Simulation summary

SrAuSi (space group Pmma) by rSCAN (remark: doubtful: it includes the strain energy of another functional's geometry) => formation energy per atom -0.63 eV/atom
PbLaKSeTe2 (space group Cmcm) by DFT (PBEsol) => formation energy per atom -1.01 eV/atom
magnesium tetraphosphide (MgP4) (space group P21/c) by TPSS => formation energy per atom -0.38 eV/atom
TiV (space group Pm-3m) by MACE-MPA-0 (machine-learned potential) (remark: not the ground state) => formation energy per atom 0.11 eV/atom
TaRhAuMn (space group I-4m2) by optB88-vdW (remark: doubtful: it includes the strain energy of another functional's geometry) => formation energy per atom -0.21 eV/atom
La2Sc2Ge2N (space group I4/mmm) by MS-PBEl => formation energy per atom -1.18 eV/atom
Au2AgCu2Sn (space group P-4m2) by PET-OMat-S (machine-learned potential) => formation energy per atom 0.12 eV/atom
Sr2Sc2Si2O (space group I4/mmm) by SevenNet-l3i5 (machine-learned potential) => formation energy per atom -1.29 eV/atom
La2MgZnN (space group P4/mmm) by DFT (PBEsol) => formation energy per atom -0.60 eV/atom
In2GaAs3 (space group P3m1) by hybrid DFT (HSE06) => formation energy per atom -0.38 eV/atom
ZrNbGa2Sb2 (space group P4mm) by r²SCAN+SOC => formation energy per atom -0.40 eV/atom
CaAg2SeTe (space group P3m1) by DFT (PBEsol) => formation energy per atom -0.74 eV/atom
AgInGa4S4Se4 (space group P-42m) by SevenNet-0 (machine-learned potential) => formation energy per atom -0.57 eV/atom
ZnCdSn2P2As2 (space group C2) by rSCAN (remark: doubtful: it includes the strain energy of another functional's geometry) => formation energy per atom -0.21 eV/atom
CaGa2Al2 (space group P4/nmm) by BEEF-vdW => formation energy per atom -0.29 eV/atom
CdIr2Sn2 (space group P-3m1) by DFT (PBEsol) => formation energy per atom -0.12 eV/atom
Au2PdSn (space group R3m) by DFT-LDA (remark: doubtful: it includes the strain energy of another functional's geometry) => formation energy per atom -0.09 eV/atom
BaNa2Mg (space group Fm-3m) by rev-vdW-DF2 => formation energy per atom 0.01 eV/atom
Sc4In2AsTe (space group Cmmm) by hybrid DFT (HSE06) => formation energy per atom -0.75 eV/atom
caesium iodate (CsIO3) (space group Pmn21) by DFT-LDA (remark: doubtful: it includes the strain energy of another functional's geometry) => formation energy per atom -1.18 eV/atom [expt.: CsIO3 (phase not stated): formation enthalpy -526.3 kJ/mol (298 K)]
ordered Sn0.1Si0.5Ge0.4 (space group Imm2) by SCAN (remark: doubtful: it includes the strain energy of another functional's geometry) => formation energy per atom 0.08 eV/atom
Cd5S2Se2Te (space group R3m) by DFT (PBEsol) => formation energy per atom -0.54 eV/atom
RbTlPb2Cl6 (space group R3) by hybrid DFT (HSE06) => formation energy per atom -1.39 eV/atom
LaCuIn3 (space group I4mm) by r²SCAN+SOC => formation energy per atom -0.49 eV/atom
ordered Rb0.5Na0.5Br (space group P4/nmm) by PET-MAD-S 1.6 (machine-learned potential) => formation energy per atom -1.93 eV/atom
TiGeSi (space group F222) by DFT (PBEsol) => formation energy per atom -0.58 eV/atom
ZrNbCSn (space group P-3m1) by hybrid DFT (HSE06) => formation energy per atom -0.74 eV/atom
W4GaGe (space group P4/mmm) by optB88-vdW (remark: doubtful: it includes the strain energy of another functional's geometry) => formation energy per atom 0.31 eV/atom
YZn2GaAl (space group Imm2) by DFT-LDA => formation energy per atom -0.50 eV/atom
Ca2Al3 (space group Immm) by hybrid DFT (HSE06) => formation energy per atom -0.23 eV/atom
AuSnSb (space group P3m1) by MS-PBEl => formation energy per atom -0.16 eV/atom
TiW5Si4 (space group P4/mmm) by DFT (r2SCAN) => formation energy per atom 0.11 eV/atom